Simulation summary

r²SCAN run on La2Ag2Sn (Immm) finished: permittivity at 633 nm (ε1) = -2.1, permittivity at 633 nm (ε2) = 16